(010)-oriented La$_4$S$_5$O surface (space group No. 8), 6.4 Å film
functional: PBE+D3(BJ)
IP: 4.44 eV